Computed values

ferroelectric LiNbO3 (R3c) by r2SCAN meta-GGA → lowest optical phonon at the zone centre (negative if imaginary) 156.1 cm⁻¹
ordered Cd0.4Hg0.6Te (I-4m2, #119) by r2SCAN meta-GGA → lowest optical phonon at the zone centre (negative if imaginary) 18.43 cm⁻¹
YNiB2 (Amm2) by DFT-LDA → lowest optical phonon at the zone centre (negative if imaginary) 152.1 cm⁻¹
ordered Fe2Sb0.5As0.5 (Imma, #74) by r2SCAN meta-GGA → lowest optical phonon at the zone centre (negative if imaginary) 93.09 cm⁻¹